DFT results

Si vacancy close to the Si(001)/SiO$_2$ interface in model no. 3, 3.3 Å into the Si from interface 2, at a site bonded to 4 Si | DFT-HSE06 (remark: one site in one model; the defect moves or rebonds away from this site; this method missed its lab check) | isotropic Si-29 hyperfine coupling constant of the atom with the largest spin density, charge state +1 -222.7 MHz
pristine Mo(110), Mo(CO)6 adsorbed on a full inhibitor layer of butanal (bound by butanal → C4H7O* + ½ H2; 5.9 per nm²), surface cell area 1.54 nm² | r2SCAN+rVV10 | nearest-neighbour distance from the molecule's O to inhibitor H 2.68 Å | z(Mo, precursor) − z(top heavy atom, undisturbed layer) 2.4 Å | net charge of the adsorbed molecule by Bader charge analysis -0.02 e
bare Ru(0001), reaction Ru(chd)(CO)3 → Ru(chd)(CO)2* + CO* (Ru(chd)(CO)3 = tricarbonyl(1,3-cyclohexadiene)ruthenium) at a full inhibitor layer of butanethiol (bound by BuSH → C4H9S* + ½ H2; 5.7 per nm²), 1.57 nm² cell, gas at 10 Pa | transition-state theory on optB88-vdW//r2SCAN+rVV10 (remark: not checked against measurements; a spectator ligand has slipped on or left its metal; from a constrained structure, not a true saddle; the inhibitors move aside, over an unknown barrier; the top may be a constrained point on the way into the layer; with estimated vibrations) | log10 of the net rate per site in s⁻¹ at 150 °C, ignoring competing reactions -39.9 | log10 of the net rate per site in s⁻¹ at 250 °C, ignoring competing reactions -32.7 | log10 of the net rate per site in s⁻¹ at 350 °C, ignoring competing reactions -27.8
pristine Cu(111), reaction HfCpCl3 → HfCl3* + C5H5* (HfCpCl3 = trichloro(cyclopentadienyl)hafnium) at a full inhibitor layer of butanethiol (bound by BuSH → C4H9S* + ½ H2; 6.1 per nm²), supercell area 1.48 nm², p$_{gas}$ = 10 Pa | transition-state theory on r2SCAN+rVV10 (remark: not checked against measurements; a surface atom is drawn up, over an unknown barrier; from a constrained structure, not a true saddle; its electronic state is in doubt; with estimated vibrations) | log10(ν / s⁻¹) of the reaction out of the adsorbed state at 250 °C 12.7 | log10 of the first-order rate constant for reaction of the adsorbed species, in s⁻¹, at 250 °C -32.8
α-Al$_2$O$_3$ (R$\bar{3}$c, No. 167), As incorporated on the Al sublattice, q = -2, As relaxed off-site, no electron–phonon scattering, defect density 1e20 cm⁻³, isotropic average | PBEsol (partly with r2SCAN force constants) + T-matrix and Boltzmann transport (remark: the same calculation in r2SCAN missed its lab check on dopants that give free carriers; the defect's scattering is probably a little low) | 300 K lattice thermal conductivity with phonon MFPs boundary-limited to 20 nm 9.27 W/m-K | 300 K lattice thermal conductivity with phonon MFPs boundary-limited to 100 nm 13.7 W/m-K | 300 K lattice thermal conductivity with phonon MFPs boundary-limited to 1000 nm 19.4 W/m-K
monoclinic As$_2$Se$_3$, Na at an interstitial site, best-case growth conditions for incorporation, μ_Na = -2.1 eV with the elemental standard state as zero | r2SCAN+rVV10 with HSE06 band edges (remark: a lower state may be missing; not checked against measurements) | formation energy E$_f$ of the defect with charge +1 for a Fermi level at the top of the valence band -0.34 eV | formation energy for E$_F$ in the middle of the band gap 0.66 eV
baddeleyite-type HfO$_2$, complex formed by N incorporated on the O sublattice and H at an interstitial site, charge +1, spin 1/2, on the O site with 3 Hf at a mean 2.08 Å, about C1 symmetry, nucleus: O with 3 Hf at 2.05 to 2.16 Å, 2.5 Å from the atom with the most spin | r2SCAN on HSE06 geometries (remark: this charge is never the stable one) | ∫(ρ↑ − ρ↓) dV over the atom's Voronoi cell 0.111 electrons
reaction Ru(chd)(CO)3* → Ru(CO)3* + chd* on Ru/Si-terminated CsCl-type RuSi(110), chd: 1,3-cyclohexadiene | optB88-vdW//rev-vdW-DF2 (remark: this method puts whole depositions too far uphill) | ΔE of reaction with adsorbates at infinite separation -1.84 eV